Formula  System  Functional  Remark  Electric quadrupole coupling constant C_Q of the ²H nucleus [MHz]  Electric field gradient asymmetry parameter
amorphous indium-gallium oxide (2:1 In:Ga)  H atom (neighbours Ga at 1.83 Å (which has 5 O), In at 1.84 Å (4 O); nearest O at 2.66 and 2.67 Å) at an O vacancy holding one H (charge +1; as H on metal; the missing O was bonded to 2 In and 1 Ga; nearest metals In at 1.9 Å, Ga at 2.0 Å, In at 2.5 Å, In at 3.4 Å and In at 3.4 Å)  LAK on r²SCAN geometries  such values missed their lab check, which had only other elements; a learned potential made the glass  0.058  0.19
amorphous phase of In-Ga-Zn-O with 1:1:4 cation stoichiometry  H atom (neighbours Zn at 1.64 Å (which has 3 O), Zn at 1.78 Å (5 O); nearest O at 2.54 and 2.69 Å) at interstitial H (charge -1; as H on metal; nearest metals Zn at 1.6 Å, Zn at 1.8 Å, Zn at 2.7 Å, Zn at 3.0 Å and Ga at 3.1 Å)  LAK on r²SCAN geometries  such values missed their lab check, which had only other elements; a learned potential made the glass; usually not the lowest form at this charge  0.053  0.62
amorphous phase of In-Ga-Zn-O with 1:1:2 cation stoichiometry  H atom (neighbours Ga at 1.63 Å (which has 3 O), Zn at 1.92 Å (3 O); nearest O at 2.82 and 2.86 Å) at an O vacancy holding one H (charge +1; as H on metal; the missing O was bonded to 2 Ga and 1 Zn; nearest metals Ga at 1.8 Å, Zn at 2.2 Å, Ga at 2.9 Å, Zn at 3.1 Å and Zn at 3.2 Å)  HSE06 on r²SCAN geometries  such values missed their lab check, which had only other elements; a learned potential made the glass; includes a lasting rearrangement of the glass  0.074  0.12
amorphous indium-zinc oxide (2:1 In:Zn)  H atom (neighbours In at 1.87 Å (which has 3 O), In at 2.28 Å (5 O), In at 2.43 Å (5 O); nearest O at 2.59 and 2.70 Å) at an O vacancy holding two H (charge 0; as two H on metals; the missing O was bonded to 4 In; nearest metals In at 1.7 Å, In at 2.4 Å, In at 2.4 Å, In at 2.8 Å and Zn at 3.7 Å)  HSE06 on r²SCAN geometries  such values missed their lab check, which had only other elements; a learned potential made the glass; includes a lasting rearrangement of the glass  0.040  0.15
In2O3 with an amorphous structure  H atom (of a hydroxyl; nearest O at 0.973 and 2.18 Å; its O has In at 2.19 Å (which has 6 O), In at 2.27 Å (6 O), In at 2.29 Å (5 O)) at interstitial H (charge -1; as a hydroxyl; nearest metals In at 2.6 Å, In at 2.7 Å, In at 2.7 Å, In at 2.9 Å and In at 3.5 Å)  LAK on r²SCAN geometries  such values missed their lab check, which had only other elements; a learned potential made the glass; it may ionize in a larger cell; metals trap two of the electrons, and in HSE06 such forms are almost never as stable as charge +1; includes a lasting rearrangement of the glass  0.275  0.01
amorphous gallium-zinc oxide (5:1 Ga:Zn)  H atom (neighbours Ga at 1.56 Å (which has 3 O), Zn at 2.11 Å (4 O); nearest O at 2.54 and 2.69 Å) at an O vacancy holding one H (charge +1; as H on metal; the missing O was bonded to 2 Ga and 1 Zn; nearest metals Ga at 1.6 Å, Zn at 2.3 Å, Ga at 2.8 Å, Ga at 2.8 Å and Ga at 3.2 Å)  HSE06 on r²SCAN geometries  such values missed their lab check, which had only other elements; a learned potential made the glass  0.079  0.11
amorphous indium-zinc oxide (1:1 In:Zn)  H atom (of a hydroxyl; nearest O at 1.002 and 1.71 Å; its O has Zn at 1.90 Å (which has 4 O), Zn at 2.03 Å (4 O), In at 2.35 Å (5 O)) at interstitial H (charge +1; as a hydroxyl; nearest metals Zn at 2.5 Å, Zn at 2.5 Å, In at 2.7 Å, In at 3.0 Å and In at 3.0 Å)  r²SCAN  such values missed their lab check, which had only other elements; a learned potential made the glass  0.187  0.01
amorphous indium-gallium oxide (1:5 In:Ga)  H atom (neighbours Ga at 1.54 Å (which has 3 O), In at 2.33 Å (5 O); nearest O at 2.43 and 2.69 Å) at an O vacancy holding two H (charge 0; as two H on metals; the missing O was bonded to 1 In and 2 Ga; nearest metals Ga at 2.0 Å, In at 2.0 Å, Ga at 2.4 Å, Ga at 3.0 Å and Ga at 3.2 Å)  HSE06 on r²SCAN geometries  such values missed their lab check, which had only other elements; a learned potential made the glass  0.088  0.18
amorphous gallium-zinc oxide (1:1 Ga:Zn)  H atom (neighbours Zn at 1.59 Å (which has 3 O), Ga at 2.14 Å (4 O); nearest O at 2.42 and 2.49 Å) at interstitial H (charge -1; as H on metal; nearest metals Zn at 1.6 Å, Ga at 2.1 Å, Ga at 2.4 Å, Zn at 3.0 Å and Zn at 3.1 Å)  LAK on r²SCAN geometries  such values missed their lab check, which had only other elements; a learned potential made the glass; usually not the lowest form at this charge  0.072  0.21
amorphous In-Ga-Zn oxide (In:Ga:Zn = 1:4:1)  H atom (of a hydroxyl; nearest O at 0.993 and 1.70 Å; its O has Ga at 2.06 Å (which has 5 O), In at 2.12 Å (5 O)) at interstitial H (charge -1; as a hydroxyl; nearest metals Ga at 2.4 Å, In at 2.4 Å, Ga at 2.5 Å, Zn at 2.6 Å and Ga at 2.7 Å)  LAK on r²SCAN geometries  such values missed their lab check, which had only other elements; a learned potential made the glass; metals trap two of the electrons, and in HSE06 such forms are almost never as stable as charge +1  0.198  0.15
amorphous phase of In-Ga-Zn-O with 1:3:6 cation stoichiometry  H atom (of a hydroxyl; nearest O at 0.980 and 1.78 Å; its O has Zn at 2.01 Å (which has 4 O), In at 2.24 Å (4 O)) at interstitial H (charge -1; as a hydroxyl; nearest metals Zn at 2.5 Å, Zn at 2.6 Å, In at 2.7 Å, In at 2.8 Å and In at 3.1 Å)  HSE06 on r²SCAN geometries  such values missed their lab check, which had only other elements; a learned potential made the glass; metals trap two of the electrons, and in HSE06 such forms are almost never as stable as charge +1  0.243  0.04
amorphous phase of In-Ga-Zn-O with 3:2:1 cation stoichiometry  H atom (of a hydroxyl; nearest O at 0.980 and 2.06 Å; its O has Ga at 1.96 Å (which has 4 O), Zn at 2.07 Å (4 O), Ga at 2.09 Å (4 O)) at interstitial H (charge -1; as a hydroxyl; nearest metals Ga at 2.3 Å, Ga at 2.6 Å, Zn at 2.6 Å, Ga at 2.7 Å and In at 2.9 Å)  HSE06 on r²SCAN geometries  such values missed their lab check, which had only other elements; a learned potential made the glass; it may ionize in a larger cell; metals trap two of the electrons, and in HSE06 such forms are almost never as stable as charge +1  0.253  0.05
a-InGaZnO4 at a low density of 5.53 g/cm³  H atom (of a hydroxyl; nearest O at 0.967 and 2.52 Å; its O has In at 2.18 Å (which has 6 O), In at 2.25 Å (6 O)) at interstitial H (charge +1; as a hydroxyl; nearest metals In at 2.7 Å, In at 2.8 Å, In at 3.0 Å, Ga at 3.2 Å and Ga at 3.3 Å)  r²SCAN  such values missed their lab check, which had only other elements; a learned potential made the glass; includes a lasting rearrangement of the glass  0.303  0.02
amorphous In-Ga oxide (In:Ga = 1:1)  H atom (neighbours Ga at 1.67 Å (which has 3 O), Ga at 1.89 Å (4 O); nearest O at 2.52 and 2.54 Å) at an O vacancy holding one H (charge +1; as H on metal; the missing O was bonded to 3 Ga; nearest metals Ga at 1.7 Å, Ga at 2.0 Å, Ga at 2.3 Å, Ga at 3.3 Å and In at 3.5 Å)  r²SCAN  such values missed their lab check, which had only other elements; a learned potential made the glass  0.072  0.08
amorphous gallium-zinc oxide (2:1 Ga:Zn)  H atom (neighbours Ga at 1.60 Å (which has 3 O); nearest O at 2.49 and 2.57 Å) at an O vacancy holding one H (charge +1; as H on metal; the missing O was bonded to 2 Ga and 2 Zn; nearest metals Ga at 1.7 Å, Ga at 2.2 Å, Zn at 2.5 Å, Zn at 2.5 Å and Zn at 2.9 Å)  HSE06 on r²SCAN geometries  such values missed their lab check, which had only other elements; a learned potential made the glass  0.064  0.13
amorphous phase of In-Ga-Zn-O with 2:3:1 cation stoichiometry  H atom (of a hydroxyl; nearest O at 0.983 and 1.67 Å; its O has Ga at 1.90 Å (which has 5 O), In at 2.09 Å (6 O)) at interstitial H (charge +1; as a hydroxyl; nearest metals Ga at 2.5 Å, Ga at 2.6 Å, Ga at 2.6 Å, Zn at 2.7 Å and In at 2.8 Å)  r²SCAN  such values missed their lab check, which had only other elements; a learned potential made the glass  0.224  0.08